First-principles data

| Formula | Space group | System | Method | Remark | Result |
|---|---|---|---|---|---|
| Ag2 Br3 I1 Na2 | C2 | - | r2SCAN | - | average high-frequency dielectric constant 3.068; polarization-averaged long-wavelength refractive index 1.752 |
| calcium hafnium nitride (CaHfN2) | R-3m | - | LDA | - | calculated electronic band gap 0.39 eV |
| lithium cadmium zinc arsenide (Li2CdZnAs2) | R3m | - | LDA | - | lowest zone-centre optic mode frequency (negative when imaginary) 55.70 cm-1 |
| O4 Si1 Sn1 | P2221 | - | HSE06 | - | calculated direct gap E_g,dir 4.759 eV; direction-averaged hole mass m_h (harmonic mean) 2.413 m_0 |
| Mg4AuAl intermetallic | I422 | - | EAM (force field) | doubtful: it relaxed to a cell whose proportions differ from the given one's by over 8% | cell volume per atom 21.1 Å³ per atom |
| Ag2 Al2 Ga1 Ni1 Ti3 | Amm2 | - | PBEsol | without LO-TO splitting | ω_max(Γ) 318 cm-1 |
| B1 In4 P2 Sb3 | R3m | - | PET-OMAD-S (machine-learned potential) | - | lowest zone-centre optic mode frequency (negative when imaginary) 22.14 cm-1 |
| As1 Cd4 P2 Rb1 | R-3m | - | PBEsol | - | C44 18.92 GPa; Poisson's ratio ν_H in the Hill approximation 0.276; longitudinal acoustic velocity (polycrystalline average) 3.619 km s⁻¹; transverse elastic wave velocity in the polycrystal 2.012 km s⁻¹; Debye temperature from elastic constants 227.6 K |
| TaRh2 intermetallic | Cmmm | - | r²SCAN+SOC | - | formation energy per atom -0.64 eV atom⁻¹ |
| B7 N3 P2 Sb2 | R3m | - | HSE06 | - | cell volume per atom 10.8 Å³ per atom |
| lithium silver hydride (LiAg4H5) | I4/m | - | PBEsol | - | mean density of states in a window of roughly ±0.2 eV centred on E_F 0.074 states/eV per atom; Voigt–Reuss–Hill shear modulus 19.14 GPa; VRH Young's modulus 52.49 GPa; C11 78.81 GPa; C12 52.96 GPa; C13 67.85 GPa |
| gallium vanadium oxide (Ga3VO7) | R3m | +2% (11-20) biaxial strain | r2SCAN | - | strain energy 7.021 meV per atom; direction-averaged in-plane stress σ_ip (positive for tension) 4.757 GPa |
| Cd3 Mg3 S2 Se4 | P3m1 | - | PBEsol | - | calculated direct gap E_g,dir 1.266 eV |
| YAuGa intermetallic | P63/mmc | - | HSEsol | - | Debye temperature from elastic constants 300.9 K |
| rubidium gold bromide (Rb4AuBr3) | Cmmm | - | LDA (VWN) | - | calculated direct gap E_g,dir 3.322 eV |
| BeHgGe2P4 | I-4 | - | LDA | - | direction-averaged hole mass m_h (harmonic mean) 0.186 m_0 |
| W3Fe5 | P4/mmm | - | HSE06 | - | mean density of states in a window of roughly ±0.2 eV centred on E_F 0.286 states/eV per atom; spin polarisation in the vicinity of the Fermi level 21.75 %; Voigt–Reuss–Hill shear modulus 89.51 GPa; VRH Young's modulus 234.4 GPa; C11 325.1 GPa; C12 149.2 GPa |
| P2 Pb1 Te4 | R-3m | - | LDA | - | Voigt–Reuss–Hill shear modulus 35.71 GPa; VRH Young's modulus 88.11 GPa; C11 109.4 GPa; C12 23.06 GPa; C13 40.61 GPa |
| Br1 Ca4 I1 N2 | R-3m | - | optB88-vdW | - | formation energy per atom -1.65 eV atom⁻¹ |
| sodium potassium telluride (NaKTe) | F-43m | - | HSE06 | - | calculated electronic band gap 2.82 eV |
| C2 Si1 Ti1 | R3m | - | HSE06 | - | calculated direct gap E_g,dir 2.216 eV |
| Ge2 Si1 Ti3 Zr3 | P-62m | - | PET-OMat-S (machine-learned potential) | - | cell volume per atom 18.1 Å³ per atom |
| Hf3Ni6Zn2Ga intermetallic | Immm | - | PBEsol | - | cell volume per atom 13.4 Å³ per atom |
| tin hafnium oxide (SnHfO3) | R3m | -3% (0001) biaxial strain | mBEEF | - | strain energy 26.16 meV per atom; direction-averaged in-plane stress σ_ip (positive for tension) -9.727 GPa |